At the r²SCAN+D3(BJ)-ATM level, Al₂Ga₂InP₅ (Imm2) shows a ΔHf of -0.56 eV atom⁻¹.
According to r²SCAN, Al₂Ni₂VTa (P4̄m2) has a ΔHf of -0.29 eV atom⁻¹.